BaYTi2O6 [P4/mmm] by GGA-PBEsol => DOS within ~0.2 eV of EF 0.256 states/eV per atom
BaCuTiH6 [F-43m], -0.5% [111] uniaxial strain by GGA-PBEsol (remark: doubtful: the cells may differ in a second way, such as a distortion that only some of them made, so their differences needn't come from the stated change) => net magnetization 0.11 μB/atom
wolframite InTaO4 [P2/c], -1% uniaxial strain along [100] by GGA-PBEsol => CBM effective mass 1.03 m₀
NaSrRhF6 [P312], (0001) biaxial strain, ε = +1.6% by HSE06 => εzz (z normal to the (0001) plane) -2.175 %
C5H10N2Te2 [C2/c], at p = 6 GPa by rVV10 => reciprocal of the direction-averaged inverse hole effective mass 0.761 m₀
IrCu3Al3 [R3m] by GGA-PBEsol => DOS within ~0.2 eV of EF 0.384 states/eV per atom
L12 NbRu3, -1.2% [110] uniaxial strain by r²SCAN => DOS within ~0.2 eV of EF 1.066 states/eV per atom, Fermi velocity averaged over the Fermi surface 5.004 10⁵ m/s, uniaxial stress (tension positive) -4.261 GPa
Rb2MgIBr3 [Immm], at 1.5 GPa by r²SCAN => 50th-percentile optical transition energy 8.791 eV
CS2 [P63/mmc] by LAK => DOS within ~0.2 eV of EF 0.539 states/eV per atom
Ca6Cr2O [Fm-3m] by PBEsol+DMFT (remark: not the ground state) => maximum PM-phase persistent d-shell moment 4.883 Bohr magnetons, maximum short-time (τ = 0) d-shell moment 4.896 Bohr magnetons
FeCo3B4 [Pm], -2.25% [010] uniaxial strain by OFR2 => DOS within ~0.2 eV of EF 0.437 states/eV per atom, spin polarisation in the vicinity of the Fermi level -40.56 %, maximum spin magnetic moment on a single atom 1.123 Bohr magnetons
W3Si4 [I4/mmm] by GGA-PBEsol => calculated bandgap 0.00 eV
CsMnCl3 [Pm-3m], biaxially strained by +3% in the (001) plane, cell otherwise fixed by PBEsol+DMFT => maximum PM-phase persistent d-shell moment 4.865 Bohr magnetons, maximum short-time (τ = 0) d-shell moment 4.878 Bohr magnetons
In3GaTeSe2S [P2/m], +2.25% [100]/[010] shear strain by M06-SX => calculated lowest direct bandgap 1.330 eV
C2H4N2O2 [P21/c] by HLE17 => CBM effective mass 2.17 m₀
Lu2O [P-3m1] by HSE06 (remark: doubtful: it includes the strain energy of another functional's geometry) => formation energy per atom -1.81 eV atom⁻¹